When the (010) surface plane of AgRhF₆ (P-1) (top layer F, then 2 F) is calculated with r²SCAN, the outward displacement of the outermost F atoms relative to the slab centre is 0.01 angstrom.